Computed values

MgCdPI (space group P3m1), sulfur incorporated on the phosphorus sublattice, -1% biaxial strain in the (0001) plane (indexed on the ordered cell), 1 in 9
functional: DFT-PBE
a-axis length: 4.302 Å
length of lattice vector c: 8.217 Å
mean distance between the dopant and its 4 nearest neighbours: 2.540 Å
change in average atomic volume: 0.357 %

MnP-type ZrTe (space group Pnma), (100) surface, 7.4 Å film
functional: DFT-PBE
surface energy per unit area: 1.0 J/m²

wurtzite AlN (space group P63mc), (10-10) surface, 10.8 Å film
functional: revTPSS
IP: 5.7 eV
experiment: AlN (P63mc): ionisation energy 9.5 eV (air-exposed epitaxial film, unchanged after sputter and anneal, synchrotron ARUPS)

NiBr2 (space group R-3m), sheet, 2 layers
functional: r2SCAN+rVV10
IP: 6.6 eV

brookite TiO2 (010) surface, 9.3 Å thick film
functional: DFT-r2SCAN
electron affinity χ: 5.3 eV
experiment: TiO2 (phase not stated): electron affinity 4.1 eV

Sc4AlN5 (space group I4/m), (110) surface, 14.7 Å film
functional: DFT-PBEsol
average nearest-neighbor distance: 2.107 Å
slab thickness between the outermost nuclei: 13.51 Å
minimum distance between any two atoms: 1.980 Å

ScAlO3 (space group R-3c)
functional: DFT-PBE
electron band mass: 2.12 m₀

BiSb3STeSe4 (space group Cm)
functional: MACE-MPA-0 (machine-learned potential)
remark: doubtful: it includes the strain energy of another functional's geometry
ΔH_f: -0.2 eV/atom

NiAgCu2 (space group P21/m)
functional: MACE-MPA-0 (machine-learned potential)
VRH shear modulus G: 47.24 GPa
E_Hill: 126.0 GPa
ν_H: 0.334
polycrystalline longitudinal sound velocity: 4.561 km/s
S-wave velocity of the polycrystalline material: 2.277 km/s
Debye temperature Θ_D from the average sound velocity: 320.4 K

MgZnF4 (100) surface (space group P-421m), 9.5 Å thick film
functional: HSE06@PBE
IP: 10.9 eV

Ba4ZrSn3P4Cl4, atomically thin sheet
functional: DFT-PBE
remark: doubtful: it includes the strain energy of another functional's geometry
mixing enthalpy ΔH_mix with respect to BaSnPCl and BaZrPCl in the same 2D structure: 10.36 meV atom⁻¹

CdGePAs (11-20) surface (space group R3m), 4.1 Å thick film
functional: DFT-PBE
calculated bandgap: 1.1 eV

Sn3Si2Ge (space group I-4m2)
functional: DFT-PBEsol
calculated bandgap: 0.0 eV

Cd2SSe (space group P3m1), neutral selenium vacancy defect (site 3 of 3), 36-site supercell, all Δμ = 0 relative to the elemental phases
functional: DFT-PBEsol
E_f: 2.6 eV

Cd3HgSTe2Se (space group Cm)
functional: DFT-PBE
remark: doubtful: it includes the strain energy of another functional's geometry
enthalpy of mixing ΔH_mix from the R3m end members Cd3HgSTe3 and Cd3HgSSe3: 8.785 meV atom⁻¹

CsCl-type CsBr
functional: SCAN
calculated direct band gap: 5.362 eV
experiment: band gap 7.3 eV

WMoSi4 (100) surface (space group C2/m), 7.8 Å thick film
functional: DFT-PBE
WF: 4.4 eV

Zr5Al2C3 (space group R-3m), neutral carbon vacancy defect (site 2 of 2), periodic cell with 30 atoms
functional: DFT-PBEsol
density of states within about 0.4 eV of the Fermi energy: 0.444 states/eV per atom

ZnGeN2 (space group R3m), (11-20) surface, 6.4 Å film
functional: DFT-PBEsol
average nearest-neighbor distance: 1.838 Å
slab thickness between the outermost nuclei: 5.316 Å
minimum distance between any two atoms: 1.746 Å

Sn3GeO8 (space group P2/m), indium incorporated on the tin sublattice (site 2 of 2), 1 out of 6
functional: DFT-PBEsol
a-axis length: 4.691 Å
cell length b: 3.156 Å
length of lattice vector c: 9.467 Å
mean distance between the dopant and its 6 nearest neighbours: 2.130 Å
change in average atomic volume: 1.575 %

Ge3C (space group P-4m2)
functional: GFN1-xTB (tight binding)
density of states within about 0.4 eV of the Fermi energy: 0.050 states/eV per atom

HfSnS2Se2, neutral tin-on-sulfur antisite defect in a sheet, 36-site supercell, all Δμ = 0 relative to the elemental phases
functional: DFT-r2SCAN
remark: doubtful: it includes the strain energy of another functional's geometry
E_f: 2.0 eV

MgZnO2 (11-20) surface (space group R3m), 8.1 Å thick film
functional: r2SCAN+rVV10
surface energy per unit area: 1.5 J/m²

TiSn2S6, atomically thin sheet
functional: DFT-PBEsol
electron affinity χ: 5.8 eV